Simulation summary

Compound; Symmetry; Case; Theory; Result
InGaAl2O6; C2/c; (001) surface, 5.2 Å film; HSE06; "mean NN distance 1.827 Å; film thickness measured between the outermost atomic centers 4.189 Å; minimum nearest-neighbour distance 1.737 Å"
WRhPt (110) surface; #44; d_slab = 8.9 Å; r2SCAN; "mean NN distance 2.629 Å; film thickness measured between the outermost atomic centers 6.749 Å; minimum nearest-neighbour distance 2.564 Å"
MnAlSi; I4mm; (110) surface, 4.2 Å film; PBEsol; "mean NN distance 2.419 Å; film thickness measured between the outermost atomic centers 2.426 Å; minimum nearest-neighbour distance 2.389 Å"
SrPdAs (11-20) surface; #194; d_slab = 4.2 Å; PBEsol; "mean NN distance 2.581 Å; film thickness measured between the outermost atomic centers 2.795 Å; minimum nearest-neighbour distance 2.373 Å"
NaAlSi; P4/nmm; (100) surface, 12.3 Å film; r2SCAN; "mean NN distance 2.700 Å; film thickness measured between the outermost atomic centers 10.29 Å; minimum nearest-neighbour distance 2.428 Å"
HfZrCSb; P-3m1; (11-20) surface, 6.8 Å film; r2SCAN; "mean NN distance 2.374 Å; film thickness measured between the outermost atomic centers 5.666 Å; minimum nearest-neighbour distance 2.171 Å"
GdB2 (gadolinium diboride); -; thin (11-20)-oriented layer, t ≈ 8 Å, outermost Gd atoms replaced with Hf; PBEsol; "mean NN distance 2.027 Å; thickness d from the bottommost to the topmost atom 6.178 Å; distance from a substituted site to the nearest host atom in the film 2.573 Å"
SrPdTe; P-6m2; (11-20) surface, 6.9 Å film; r2SCAN; "mean NN distance 2.820 Å; film thickness measured between the outermost atomic centers 5.025 Å; minimum nearest-neighbour distance 2.560 Å"